Computed values

formula  space group  case  functional  energy of formation [eV/atom]  expt.
Zr₃Pt₃Sb₄  I4̄3d  -  r2SCAN+rVV10  -0.9  -
Li₂EuTe₂  I4/mmm  -  DFT (PBE)  -1.2  -
LiMg2AlS4  Pmn21  -  DFT (r2SCAN)  -1.6  -
Mg₃ZnO₃F₂  P3m1  -  r2SCAN+rVV10  -2.9  -
IrBeGe  Pnma  -  DFT (r2SCAN)  -0.4  -
LAO  I4/mcm  -  DFT (r2SCAN)  -3.6  LaAlO3 (perovskite, R-3c): formation enthalpy -1801.6 kJ/mol (298 K)
GdBe₂GeSi  I4mm  -  DFT (r2SCAN)  -0.3  -
molybdenum dioxide  Pbcn  -  r2SCAN+U  -2.0  MoO2 (P21/c): formation enthalpy -140 kcal/mol
Pt₉B  P3̄1m  -  DFT (r2SCAN)  -0.1  -
Cu₂S₃  P1̄  -  DFT (PBE)  -0.1  -
NaLaTa₂O₇  I4̄m2  -  hybrid DFT (HSE06)  -3.0  -
Pb₂SnF₆  Imm2  -  DFT (PBE)  -2.3  -
LiDyS₂  R3̄m  -  vdW-DF3-opt2  -2.0  -
strontium tungstate  I4̄2m  -  DFT (r2SCAN)  -2.8  SrWO4 (I41/a): formation enthalpy -1635 kJ/mol (298 K)
NaNbB₂O₆  C2/c  -  DFT (r2SCAN)  -2.6  -
Na2ZnSiS4  I-4  -  hybrid DFT (HSE06)  -1.1  -
KNaPtTe₂  C2/m  -  r2SCAN+rVV10  -0.8  -
AgP2  P21/c  -  DFT (r2SCAN)  -0.1  formation enthalpy -43.3 kJ/mol, or -0.15 eV/atom (298.15 K)
Pb₂F₇  I4/m  -  r2SCAN+rVV10  -2.1  -
Mg₄Au₂P₃  R3̄m  -  DFT (r2SCAN)  -0.3  -
BaAlBO₄  P6₃  -  DFT (r2SCAN)  -3.1  -
calcium nickel nitride  P4₂/mmc  -  r2SCAN+rVV10  -0.8  -
NaLiCoS₂  P3m1  -  r2SCAN+rVV10  -1.0  -
Sc₆Ni₁₆P₇  Fm3̄m  -  DFT (r2SCAN)  -0.8  -
Ta2Co2NiSi  Cmcm  -  DFT (r2SCAN)  -0.4  -
KAcTe2  Fm-3m  -  r2SCANh  -1.6  -
AgNb₃Te₆  P6̄2m  NSP calculation  r2SCAN+rVV10  -0.4  -
KAu(CN)₂  R3̄m  -  DFT (r2SCAN)  -0.1  -
TlAgS2  Pmc21  -  hybrid DFT (HSE06)  -0.2  -
CsAs₂F₇  Fmm2  -  DFT (r2SCAN)  -2.5  -
Y₃Fe₉Co₂B₄  P6/mmm  -  DFT (r2SCAN)  -0.2  -
Hf₂Os₃Sb₂  R3m  -  rev-vdW-DF2  -0.2  -